Crystal, Symmetry, System, Theory, Remark, Result
W2TiSi2C5, P3m1, "neutral W-site vacancy (site 1 of 2), 40 atoms/cell", r2SCAN meta-GGA, -, mean outward shift of the defect site's first shell of neighbours 0.127 Å; largest shift of a host atom 0.533 Å
ScHf2TaC4, P2/m, "neutral Sc-on-Ta antisite, 32-atom cell", r2SCAN meta-GGA, -, mean outward shift of the defect site's first shell of neighbours 0.071 Å; largest shift of a host atom 0.081 Å
Ti2PtPdGe2, Pm, "neutral Ge-site vacancy (site 6 of 8), 48 atoms/cell", r2SCAN meta-GGA, -, mean outward shift of the defect site's first shell of neighbours -0.003 Å; largest shift of a host atom 0.110 Å
TaRuCoGa, F-43m, "neutral Ta-on-Ga antisite, 32 atoms/cell", r2SCAN meta-GGA, -, mean outward shift of the defect site's first shell of neighbours -0.021 Å; largest shift of a host atom 0.054 Å
Hf4O, R-3, "neutral O-site vacancy (site 1 of 2), 30 atoms/cell", r2SCAN meta-GGA, -, mean outward shift of the defect site's first shell of neighbours -0.006 Å; largest shift of a host atom 0.036 Å
HfTa2VC3, R3m, "neutral C-site vacancy (next to 6 Ta), 28 atoms/cell", r2SCAN meta-GGA, -, mean outward shift of the defect site's first shell of neighbours 0.018 Å; largest shift of a host atom 0.129 Å
Ru2Co2PtAl5, P4mm, "neutral Al vacancy (site 2 of 5), 40-atom cell", r2SCAN meta-GGA, -, mean outward shift of the defect site's first shell of neighbours -0.028 Å; largest shift of a host atom 0.130 Å
Sc4AuZnGa2, R-3m, "neutral Ga-site vacancy, 32 atoms/cell", r2SCAN meta-GGA, -, mean outward shift of the defect site's first shell of neighbours -0.048 Å; largest shift of a host atom 0.111 Å
Sr3Cu2Fe2As4, P-3m1, "neutral As-on-Fe antisite, 33-atom cell", r2SCAN meta-GGA, -, mean outward shift of the defect site's first shell of neighbours 0.255 Å; largest shift of a host atom 0.263 Å
Be2Zn5S4Se3, R3m, "neutral Zn-site vacancy (site 4 of 5), 56 atoms/cell", r2SCAN meta-GGA, -, mean outward shift of the defect site's first shell of neighbours -0.136 Å; largest shift of a host atom 0.145 Å
Tl2PbHfS4, C2/c, "neutral Hf-on-Pb antisite, 32 atoms/cell", r2SCAN meta-GGA, -, mean outward shift of the defect site's first shell of neighbours -0.303 Å; largest shift of a host atom 0.386 Å
Ti2CoNiSi2, Pmc21, "neutral Ni vacancy, 24-atom cell", r2SCAN meta-GGA, -, mean outward shift of the defect site's first shell of neighbours -0.104 Å; largest shift of a host atom 0.164 Å
Cs2KIrH6, Fm-3m, "neutral K-on-Cs antisite, 40 atoms/cell", r2SCAN meta-GGA, -, mean outward shift of the defect site's first shell of neighbours -0.074 Å; largest shift of a host atom 0.079 Å
CdHg5Se2Te4, Cm, "neutral Se-site vacancy (next to 4 Hg), 36 atoms/cell", DFT (PBEsol), -, mean outward shift of the defect site's first shell of neighbours -0.103 Å; largest shift of a host atom 2.201 Å
Cu2PtC6N8H6, P-3m1, "neutral C-on-Cu antisite, 69-atom cell", r²SCAN+D3(BJ), -, mean outward shift of the defect site's first shell of neighbours 0.079 Å; largest shift of a host atom 0.222 Å
Cs3RhF6, R-3, "neutral F-site vacancy, 30 atoms/cell", r2SCAN meta-GGA, -, mean outward shift of the defect site's first shell of neighbours -0.267 Å; largest shift of a host atom 0.514 Å
LiBi4Nb3O14, C2/c, "neutral O vacancy (site 3 of 7), 44-atom cell", HSE06 hybrid DFT, -, mean outward shift of the defect site's first shell of neighbours 0.110 Å; largest shift of a host atom 0.477 Å
SnSi5, Cmc21, "neutral Sn-site vacancy, 36 atoms/cell", r2SCAN meta-GGA, -, mean outward shift of the defect site's first shell of neighbours -0.271 Å; largest shift of a host atom 0.650 Å
Ca2NiAuN, P4/mmm, "neutral N-site vacancy, 30 atoms/cell", r2SCAN meta-GGA, -, mean outward shift of the defect site's first shell of neighbours -0.044 Å; largest shift of a host atom 0.044 Å
SbSeCl, P21/m, "neutral Se-on-Cl antisite, 24 atoms/cell", rVV10, -, mean outward shift of the defect site's first shell of neighbours -0.126 Å; largest shift of a host atom 0.160 Å
Ca2Cu3AlGe4, P-4m2, "neutral Ge-on-Cu antisite (8-fold site), 30 atoms/cell", r2SCAN meta-GGA, doubtful: the result may have an error that comes from the set-up or the analysis, mean outward shift of the defect site's first shell of neighbours 0.054 Å
SrPbHf2O6, Imm2, "neutral O-site vacancy (site 2 of 3), 30 atoms/cell", HSE06 hybrid DFT, -, mean outward shift of the defect site's first shell of neighbours 0.049 Å; largest shift of a host atom 0.668 Å
Sr6IrRh, Amm2, "neutral Sr-site vacancy (site 1 of 4), 24 atoms/cell", r2SCAN meta-GGA, -, mean outward shift of the defect site's first shell of neighbours 0.325 Å; largest shift of a host atom 0.354 Å
BaTi4S8, R-3m, "neutral Ti vacancy (site 1 of 2), 26-atom cell", r2SCAN meta-GGA, -, mean outward shift of the defect site's first shell of neighbours -0.022 Å; largest shift of a host atom 0.205 Å
Tl5Br3I2, C2/m, "neutral Br vacancy (6-fold site), 30-atom cell", r2SCAN meta-GGA, -, mean outward shift of the defect site's first shell of neighbours -0.160 Å; largest shift of a host atom 0.272 Å
In3Ga5P5As3, Pmm2, "neutral As-on-In antisite (next to 4 P), 32 atoms/cell", r2SCAN meta-GGA, -, mean outward shift of the defect site's first shell of neighbours 0.005 Å; largest shift of a host atom 0.014 Å
Zr4GaN3, P63/mmc, "neutral Ga-site vacancy, 48 atoms/cell", r2SCAN meta-GGA, -, mean outward shift of the defect site's first shell of neighbours -0.021 Å; largest shift of a host atom 0.085 Å
RbLiCrO4, P31c, "neutral Li-site vacancy, 42 atoms/cell", r2SCAN meta-GGA, -, mean outward shift of the defect site's first shell of neighbours 0.173 Å; largest shift of a host atom 0.194 Å
NbRu3Al2, P4/mmm, "neutral Al vacancy, 24-atom cell", r2SCAN meta-GGA, -, mean outward shift of the defect site's first shell of neighbours -0.023 Å; largest shift of a host atom 0.063 Å
Fe7Ir, I4/mmm, "neutral Fe-on-Ir antisite, 32 atoms/cell", DFT (PBEsol), -, mean outward shift of the defect site's first shell of neighbours -0.051 Å; largest shift of a host atom 0.052 Å
CuZr2Sb3, P-4m2, "neutral Sb-site vacancy (8-fold site), 24 atoms/cell", DFT (PBEsol), -, mean outward shift of the defect site's first shell of neighbours -0.012 Å; largest shift of a host atom 0.059 Å
InCrO3, R-3, "neutral In-on-Cr antisite, 40-atom cell", r2SCAN meta-GGA, -, mean outward shift of the defect site's first shell of neighbours 0.120 Å; largest shift of a host atom 0.152 Å